Simulation summary

## trigonal NaMnCrCl6 in P-31c, No. 163
PBE results
largest atomic moment: 4.34 μB
magnetisation: 0.47 T
lead of parallel spins over the best other order: 5 meV per magnetic atom

## PrFe4Si2 in Cmmm
PBE results
formation energy: -0.35 eV per atom